Relaxed structures from a DFT study of these cases:
- the Cu-F pair (Cu on Ru's site and F off-centre on a vacant Ru site) in Ru (P63/mmc); 96-site supercell
- Cu on Ru's site in Ru (P63/mmc); 96-site supercell
- F off-centre on a vacant Ru site in Ru (P63/mmc); 96-site supercell

They can include metastable forms, forms that only their symmetry keeps from distorting, and reference structures, such as a clean host or a free molecule. Many lattices were held, and may come from another functional. Learned potentials proposed many of the starting structures, and made any amorphous part.

A supercell with Cu in place of Ru and F in place of Ru (1 Cu, 1 F and 94 Ru atoms), relaxed in r2SCAN:
96
Lattice="10.8325 0 0 -5.4162 9.3812 0 0 0 12.8055" pbc="T T T"
Ru 1.354 3.909 1.049
Ru 4.062 8.599 1.049
Cu -0.105 1.624 1.126
Ru 2.748 1.593 1.064
Ru 5.424 1.564 1.069
Ru 8.107 1.566 1.075
Ru -1.365 3.923 1.075
Ru 4.06 3.904 1.07
Ru 6.77 3.909 1.073
Ru -2.705 6.247 1.069
Ru -0.001 6.255 1.072
Ru 2.705 6.256 1.074
Ru 5.419 6.258 1.07
Ru -4.068 8.55 1.064
Ru -1.354 8.6 1.055
Ru 1.353 8.6 1.072
Ru 1.339 0.79 3.213
Ru 4.058 0.789 3.185
Ru 6.765 0.781 3.207
Ru 9.477 0.782 3.228
Ru -0.001 3.128 3.228
Ru 2.703 3.125 3.187
Ru 5.417 3.128 3.207
Ru 8.124 3.128 3.201
Ru -1.355 5.477 3.207
Ru 1.356 5.472 3.202
Ru 4.06 5.474 3.207
Ru 6.77 5.471 3.207
Ru -2.716 7.817 3.185
Ru -0.007 7.822 3.204
Ru 2.709 7.816 3.202
Ru 5.416 7.823 3.187
Ru -0.001 1.564 5.33
Ru 2.707 1.561 5.332
Ru 5.412 1.562 5.335
Ru 8.119 1.564 5.336
Ru -1.357 3.913 5.336
Ru 1.354 3.91 5.346
Ru 4.056 3.906 5.33
Ru 6.772 3.908 5.335
Ru -2.709 6.259 5.335
Ru -0.001 6.255 5.334
Ru 2.706 6.255 5.338
Ru 5.415 6.261 5.33
Ru -4.06 8.602 5.332
Ru -1.36 8.603 5.346
Ru 1.353 8.599 5.334
Ru 4.061 8.599 5.346
Ru 1.354 0.782 7.485
Ru 4.056 0.787 7.477
Ru 6.772 0.781 7.467
Ru 9.48 0.785 7.476
Ru -0.002 3.123 7.476
Ru 2.706 3.121 7.47
Ru 5.415 3.127 7.469
Ru 8.127 3.126 7.474
Ru -1.353 5.472 7.467
Ru 1.353 5.469 7.475
Ru 4.06 5.473 7.462
Ru 6.77 5.474 7.469
Ru -2.716 7.821 7.477
Ru -0.002 7.819 7.474
Ru 2.71 7.82 7.475
Ru 5.42 7.823 7.47
Ru 2.691 1.549 9.611
Ru 0.022 1.551 9.602
Ru 5.425 1.566 9.595
Ru 8.121 1.562 9.608
Ru -1.355 3.913 9.608
Ru 1.355 3.899 9.621
Ru 4.066 3.915 9.596
Ru 6.773 3.907 9.602
Ru -2.705 6.245 9.595
Ru 5.413 6.248 9.596
Ru 0.002 6.254 9.602
Ru 2.71 6.253 9.596
Ru -4.058 8.622 9.611
Ru -1.361 8.603 9.615
Ru 1.355 8.598 9.602
Ru 4.071 8.604 9.621
Ru 4.107 0.784 11.724
Ru 6.774 0.785 11.74
Ru 9.466 0.793 11.718
Ru -0.016 3.132 11.718
Ru 5.419 3.128 11.732
Ru 8.122 3.129 11.745
Ru 2.733 3.165 11.731
Ru -1.355 5.468 11.74
Ru 1.357 5.478 11.736
Ru 4.068 5.469 11.742
Ru 6.771 5.469 11.732
Ru -2.688 7.778 11.724
Ru -0.001 7.818 11.735
Ru 2.705 7.812 11.736
Ru 5.396 7.777 11.731
F 1.354 0.782 12.48

A supercell with Cu in place of Ru and F in place of Ru (1 Cu, 1 F and 94 Ru atoms), relaxed in r2SCAN:
96
Lattice="10.8325 0 0 -5.4162 9.3812 0 0 0 12.8055" pbc="T T T"
Ru 2.698 1.543 1.072
Cu 0.006 1.56 1.093
Ru 5.423 1.565 1.063
Ru 8.117 1.566 1.056
Ru -1.36 3.914 1.056
Ru 1.352 3.903 1.081
Ru 4.07 3.916 1.059
Ru 6.772 3.908 1.06
Ru -2.706 6.248 1.063
Ru 5.414 6.243 1.059
Ru 0.003 6.253 1.061
Ru 2.708 6.254 1.062
Ru -4.05 8.618 1.072
Ru -1.355 8.6 1.081
Ru 1.357 8.597 1.061
Ru 4.066 8.604 1.081
Ru 4.112 0.78 3.19
Ru 6.776 0.788 3.203
Ru 9.443 0.793 3.204
Ru 5.417 3.129 3.201
Ru 8.122 3.128 3.191
Ru -0.027 3.152 3.204
Ru 2.739 3.163 3.18
Ru -1.357 5.465 3.203
Ru 1.359 5.476 3.2
Ru 4.069 5.469 3.208
Ru 6.769 5.471 3.201
Ru -2.682 7.775 3.19
Ru 0.002 7.817 3.202
Ru 2.707 7.812 3.2
Ru 5.4 7.773 3.18
F 1.348 0.785 3.881
Ru 2.753 1.586 5.339
Ru 5.417 1.565 5.341
Ru 8.123 1.563 5.334
Ru -1.354 3.91 5.334
Ru 1.355 3.904 5.316
Ru 4.06 3.907 5.341
Ru 6.772 3.908 5.337
Ru -2.708 6.253 5.341
Ru 0.002 6.254 5.339
Ru 2.71 6.253 5.344
Ru 5.416 6.257 5.341
Ru -4.059 8.549 5.339
Ru -1.355 8.6 5.325
Ru 1.355 8.597 5.339
Ru 4.066 8.601 5.316
Ru -0.045 1.589 5.359
Ru 1.353 0.782 7.469
Ru 4.059 0.787 7.462
Ru 6.771 0.783 7.473
Ru 9.474 0.785 7.466
Ru -0.005 3.129 7.466
Ru 2.708 3.124 7.472
Ru 5.417 3.128 7.474
Ru 8.124 3.127 7.472
Ru -1.355 5.472 7.473
Ru 1.353 5.468 7.469
Ru 4.062 5.472 7.476
Ru 6.77 5.471 7.474
Ru -2.714 7.818 7.462
Ru -0.003 7.82 7.472
Ru 2.712 7.821 7.469
Ru 5.419 7.819 7.472
Ru 0 1.564 9.61
Ru 2.709 1.561 9.607
Ru 5.412 1.561 9.603
Ru 8.124 1.561 9.606
Ru -1.352 3.911 9.606
Ru 1.354 3.908 9.608
Ru 4.057 3.905 9.607
Ru 6.772 3.908 9.608
Ru -2.709 6.259 9.603
Ru 0 6.255 9.605
Ru 2.705 6.256 9.599
Ru 5.417 6.261 9.607
Ru -4.06 8.6 9.607
Ru -1.358 8.602 9.617
Ru 1.354 8.599 9.605
Ru 4.063 8.6 9.608
Ru 1.34 0.79 11.742
Ru 6.766 0.78 11.733
Ru 9.484 0.792 11.725
Ru -0.006 3.117 11.725
Ru 5.414 3.127 11.736
Ru 8.125 3.127 11.74
Ru -1.355 5.477 11.733
Ru 1.359 5.473 11.74
Ru 4.057 5.475 11.73
Ru 6.77 5.474 11.736
Ru -0.001 7.819 11.742
Ru 2.71 7.813 11.74
Ru 4.055 0.787 11.753
Ru 2.704 3.121 11.757
Ru -2.716 7.821 11.753
Ru 5.42 7.824 11.757

A supercell with Cu in place of Ru and F in place of Ru (1 Cu, 1 F and 94 Ru atoms), relaxed in r2SCAN:
96
Lattice="10.8325 0 0 -5.4162 9.3812 0 0 0 12.8055" pbc="T T T"
Ru 8.13 1.512 1.066
Cu 0.001 1.563 1.071
Ru 2.714 1.563 1.062
Ru 5.417 1.565 1.08
Ru -1.306 3.93 1.066
Ru 1.357 3.917 1.061
Ru 4.061 3.91 1.066
Ru 6.718 3.939 1.053
Ru -2.709 6.252 1.08
Ru 0.002 6.255 1.064
Ru 2.706 6.255 1.062
Ru 5.415 6.255 1.066
Ru -4.059 8.594 1.062
Ru -1.354 8.6 1.062
Ru 1.354 8.597 1.064
Ru 4.057 8.593 1.061
F 8.111 3.135 2.47
Ru 6.749 0.745 3.217
Ru 9.512 0.74 3.226
Ru 1.342 0.789 3.212
Ru 4.065 0.782 3.202
Ru 0.053 3.119 3.226
Ru 2.707 3.134 3.192
Ru 5.373 3.131 3.217
Ru -1.333 5.509 3.217
Ru 1.356 5.476 3.204
Ru 4.061 5.473 3.208
Ru 6.745 5.508 3.217
Ru -2.707 7.815 3.202
Ru 0.004 7.816 3.199
Ru 2.706 7.814 3.204
Ru 5.409 7.815 3.192
Ru -0.006 1.567 5.325
Ru 2.708 1.561 5.335
Ru 5.422 1.568 5.328
Ru 8.124 1.586 5.324
Ru -1.373 3.898 5.324
Ru 1.358 3.915 5.337
Ru 4.051 3.91 5.342
Ru 6.791 3.897 5.33
Ru -2.71 6.247 5.328
Ru 0.005 6.26 5.34
Ru 2.706 6.255 5.342
Ru 5.41 6.263 5.342
Ru -4.06 8.601 5.335
Ru -1.357 8.601 5.339
Ru 1.351 8.592 5.34
Ru 4.059 8.593 5.337
Ru 1.354 0.782 7.466
Ru 4.063 0.784 7.467
Ru 6.779 0.784 7.462
Ru 9.472 0.784 7.463
Ru -0.005 3.131 7.463
Ru 2.705 3.123 7.476
Ru 5.421 3.133 7.463
Ru 8.126 3.126 7.454
Ru -1.352 5.464 7.462
Ru 1.352 5.471 7.471
Ru 4.063 5.472 7.47
Ru 6.768 5.466 7.463
Ru -2.71 7.816 7.467
Ru -0.003 7.819 7.476
Ru 2.709 7.82 7.471
Ru 5.418 7.822 7.476
Ru -0.001 1.564 9.601
Ru 2.71 1.56 9.609
Ru 5.42 1.564 9.592
Ru 8.123 1.562 9.608
Ru -1.353 3.911 9.608
Ru 1.35 3.91 9.609
Ru 4.062 3.906 9.607
Ru 6.773 3.907 9.605
Ru -2.707 6.251 9.592
Ru -0.003 6.252 9.609
Ru 2.707 6.255 9.6
Ru 5.419 6.256 9.607
Ru -4.058 8.6 9.609
Ru -1.355 8.6 9.608
Ru 1.355 8.603 9.609
Ru 4.059 8.602 9.609
Ru 1.345 0.787 11.723
Ru 4.068 0.784 11.737
Ru 6.774 0.78 11.749
Ru 9.483 0.787 11.727
Ru -0.002 3.121 11.727
Ru 2.709 3.125 11.739
Ru 5.417 3.132 11.744
Ru 8.125 3.127 11.741
Ru -1.351 5.47 11.749
Ru 1.358 5.476 11.734
Ru 4.061 5.473 11.732
Ru 6.767 5.47 11.744
Ru -2.707 7.811 11.737
Ru -0.001 7.818 11.735
Ru 2.707 7.812 11.734
Ru 5.418 7.818 11.739

A supercell with Cu in place of Ru and F in place of Ru (1 Cu, 1 F and 94 Ru atoms), relaxed in r2SCAN:
96
Lattice="10.8325 0 0 -5.4162 9.3812 0 0 0 12.8055" pbc="T T T"
Cu 0 1.564 1.065
Ru 2.718 1.562 1.075
Ru 5.416 1.563 1.065
Ru 8.114 1.562 1.075
Ru -1.358 3.918 1.075
Ru 1.358 3.918 1.075
Ru 4.058 3.906 1.065
Ru 6.775 3.906 1.065
Ru -2.708 6.254 1.065
Ru 0 6.258 1.062
Ru 2.708 6.254 1.065
Ru 5.416 6.259 1.065
Ru -4.056 8.591 1.075
Ru -1.351 8.598 1.062
Ru 1.351 8.598 1.062
Ru 4.056 8.591 1.075
Ru 1.372 0.771 3.198
Ru 4.065 0.779 3.198
Ru 6.768 0.779 3.198
Ru 9.46 0.771 3.198
Ru 0 3.148 3.198
Ru 2.71 3.128 3.207
Ru 5.416 3.13 3.198
Ru 8.122 3.128 3.207
Ru -1.353 5.476 3.198
Ru 1.353 5.476 3.198
Ru 4.065 5.471 3.198
Ru 6.768 5.471 3.198
Ru -2.704 7.817 3.198
Ru 0 7.818 3.199
Ru 2.704 7.817 3.198
Ru 5.416 7.816 3.207
F 0 1.564 4.638
Ru 2.754 1.561 5.343
Ru 5.416 1.558 5.333
Ru 8.079 1.561 5.343
Ru -1.375 3.949 5.343
Ru 1.375 3.949 5.343
Ru 4.059 3.907 5.336
Ru 6.773 3.907 5.336
Ru -2.703 6.257 5.333
Ru 0 6.256 5.339
Ru 2.703 6.257 5.333
Ru 5.416 6.258 5.336
Ru -4.037 8.561 5.343
Ru -1.353 8.599 5.339
Ru 1.353 8.599 5.339
Ru 4.037 8.561 5.343
Ru 1.333 0.794 7.464
Ru 4.068 0.781 7.476
Ru 6.764 0.781 7.476
Ru 9.499 0.794 7.464
Ru 0 3.103 7.464
Ru 2.7 3.122 7.463
Ru 5.416 3.128 7.476
Ru 8.133 3.122 7.463
Ru -1.356 5.478 7.476
Ru 1.356 5.478 7.476
Ru 4.063 5.472 7.476
Ru 6.77 5.472 7.476
Ru -2.704 7.813 7.476
Ru 0 7.818 7.475
Ru 2.704 7.813 7.476
Ru 5.416 7.827 7.463
Ru 0 1.564 9.588
Ru 2.704 1.556 9.6
Ru 5.416 1.565 9.608
Ru 8.129 1.556 9.6
Ru -1.345 3.909 9.6
Ru 1.345 3.909 9.6
Ru 4.058 3.907 9.604
Ru 6.774 3.907 9.604
Ru -2.71 6.253 9.608
Ru 0 6.253 9.607
Ru 2.71 6.253 9.608
Ru 5.416 6.259 9.604
Ru -4.057 8.607 9.6
Ru -1.355 8.6 9.607
Ru 1.355 8.6 9.607
Ru 4.057 8.607 9.6
Ru 1.342 0.789 11.727
Ru 4.063 0.784 11.741
Ru 6.769 0.784 11.741
Ru 9.49 0.789 11.727
Ru 0 3.113 11.727
Ru 2.704 3.125 11.735
Ru 5.416 3.129 11.737
Ru 8.128 3.125 11.735
Ru -1.356 5.472 11.741
Ru 1.356 5.472 11.741
Ru 4.063 5.472 11.737
Ru 6.769 5.472 11.737
Ru -2.709 7.816 11.741
Ru 0 7.818 11.735
Ru 2.709 7.816 11.741
Ru 5.416 7.822 11.735

A supercell with Cu in place of Ru and F in place of Ru (1 Cu, 1 F and 94 Ru atoms), relaxed in r2SCAN:
96
Lattice="10.8325 0 0 -5.4162 9.3812 0 0 0 12.8055" pbc="T T T"
Ru 2.724 1.573 1.067
Ru 5.414 1.56 1.067
Ru 8.053 1.618 1.067
Cu 0.119 1.698 1.067
Ru -1.353 3.919 1.067
Ru 4.064 3.911 1.067
Ru 6.783 3.912 1.067
Ru 1.388 3.961 1.067
Ru 2.703 6.25 1.067
Ru -2.703 6.257 1.067
Ru 0 6.257 1.067
Ru 5.41 6.267 1.067
Ru -4.038 8.575 1.067
Ru -1.359 8.598 1.067
Ru 1.329 8.589 1.067
F 4.171 9.363 1.067
Ru 1.343 0.777 3.203
Ru 4.062 0.783 3.206
Ru 6.768 0.77 3.197
Ru 9.487 0.758 3.238
Ru 0.01 3.13 3.218
Ru 2.712 3.128 3.203
Ru 5.417 3.126 3.209
Ru 8.126 3.135 3.203
Ru -1.356 5.472 3.207
Ru 1.353 5.477 3.208
Ru 4.063 5.479 3.19
Ru 6.772 5.47 3.202
Ru -2.699 7.813 3.211
Ru -0.006 7.817 3.208
Ru 2.726 7.813 3.214
Ru 5.402 7.816 3.218
Ru -0.005 1.562 5.317
Ru 2.705 1.559 5.333
Ru 5.418 1.559 5.338
Ru 8.125 1.561 5.321
Ru -1.355 3.91 5.332
Ru 1.355 3.913 5.337
Ru 4.06 3.91 5.333
Ru 6.775 3.907 5.338
Ru -2.711 6.252 5.336
Ru 0 6.254 5.334
Ru 2.706 6.256 5.331
Ru 5.418 6.258 5.329
Ru -4.06 8.597 5.328
Ru -1.354 8.603 5.34
Ru 1.356 8.598 5.33
Ru 4.061 8.595 5.332
Ru 1.348 0.778 7.47
Ru 4.059 0.785 7.47
Ru 6.774 0.779 7.47
Ru 9.479 0.782 7.47
Ru 0.002 3.121 7.47
Ru 2.706 3.126 7.47
Ru 5.418 3.125 7.47
Ru 8.128 3.12 7.47
Ru -1.355 5.469 7.47
Ru 1.354 5.472 7.47
Ru 4.061 5.474 7.47
Ru 6.769 5.471 7.47
Ru -2.711 7.815 7.47
Ru 0.001 7.817 7.47
Ru 2.708 7.815 7.47
Ru 5.418 7.819 7.47
Ru -0.005 1.562 9.623
Ru 2.705 1.559 9.607
Ru 5.418 1.559 9.602
Ru 8.125 1.561 9.619
Ru -1.355 3.91 9.608
Ru 1.355 3.913 9.603
Ru 4.06 3.91 9.607
Ru 6.775 3.907 9.601
Ru -2.711 6.252 9.604
Ru 0 6.254 9.606
Ru 2.706 6.256 9.608
Ru 5.418 6.258 9.611
Ru -4.06 8.597 9.611
Ru -1.354 8.603 9.6
Ru 1.356 8.598 9.609
Ru 4.061 8.595 9.607
Ru 1.343 0.777 11.737
Ru 4.062 0.783 11.733
Ru 6.768 0.77 11.743
Ru 9.487 0.758 11.701
Ru 0.01 3.13 11.722
Ru 2.712 3.128 11.736
Ru 5.417 3.126 11.731
Ru 8.126 3.135 11.736
Ru -1.356 5.472 11.733
Ru 1.353 5.477 11.731
Ru 4.063 5.479 11.75
Ru 6.772 5.47 11.738
Ru -2.699 7.813 11.729
Ru -0.006 7.817 11.732
Ru 2.726 7.813 11.726
Ru 5.402 7.816 11.722
